[r²SCAN+D4] GeHfTe4 (space group Cmc2_1): formation energy = -0.53 eV/atom
[r2SCAN meta-GGA] BaO12SeSi3Sm4 (space group P-6): formation energy = -3.39 eV/atom